Q: What does DFT (r2SCAN) give for TiGeTe<sub>4</sub> (P2<sub>1</sub>2<sub>1</sub>2)?
A: The mean interatomic distance between titanium and its 6 nearest neighbouring atoms is 2.759 Å.

Q: What does r2SCAN+D3(BJ) give for TiZrHfSSe<sub>5</sub> (P1)?
A: The mean interatomic distance between titanium and its 6 nearest neighbouring atoms is 2.557 Å.

Task: estimate the r2SCAN+D3(BJ) result for GeS4Se4Sn2Ti (#1).
Answer: mean interatomic distance between titanium and its 6 nearest neighbouring atoms 2.539 Å

Task: estimate the r2SCAN+D3(BJ) result for Hf2ZrTiS4Se4 (P1).
Answer: mean interatomic distance between titanium and its 6 nearest neighbouring atoms 2.520 Å

Task: estimate the rVV10 result for Zr<sub>2</sub>TiHfS<sub>2</sub>Se<sub>6</sub> (P1).
Answer: mean interatomic distance between titanium and its 6 nearest neighbouring atoms 2.600 Å

Task: estimate the DFT (r2SCAN) result for Ta<sub>4</sub>NbTiC<sub>6</sub> (C2/m).
Answer: mean interatomic distance between titanium and its 6 nearest neighbouring atoms 2.205 Å and mean interatomic distance between niobium and its 6 nearest neighbouring atoms 2.243 Å

Q: What does DFT (r2SCAN) give for Hf<sub>2</sub>NbTiCr<sub>2</sub>N<sub>6</sub> (C2)?
A: The mean interatomic distance between titanium and its 6 nearest neighbouring atoms is 2.168 Å and the mean interatomic distance between niobium and its 6 nearest neighbouring atoms is 2.229 Å.

Task: estimate the DFT (r2SCAN) result for TiHf<sub>2</sub>Ba<sub>3</sub>P<sub>6</sub> (C2/m).
Answer: mean interatomic distance between titanium and its 6 nearest neighbouring atoms 2.614 Å and mean interatomic distance between hafnium and its 6 nearest neighbouring atoms 2.673 Å

Q: What does DFT (r2SCAN) give for TiV5C4N2 (C2)?
A: The mean interatomic distance between titanium and its 6 nearest neighbouring atoms is 2.099 Å and the mean interatomic distance between vanadium and its 6 nearest neighbouring atoms is 2.077 Å.